First-principles data

crystal	symmetry	system	functional	density of states within about 0.2 eV of the Fermi level [states/eV per atom]
CaPdPtGe<sub>2</sub>	I-4m2, #119	-	HSE06	0.407
Ta3TiC3Si	Cm	(010) surface, 7.6 Å film	r²SCAN	0.438
La<sub>3</sub>Pd	-	thin (100)-oriented layer, ca. 7 Å thick, outermost lanthanum exchanged for yttrium	vdW-DF-cx	1.200
MgLaPdSi2	I-4m2	(100) surface, 10.4 Å film	r2SCAN+D3(BJ)-ATM+SOC	0.370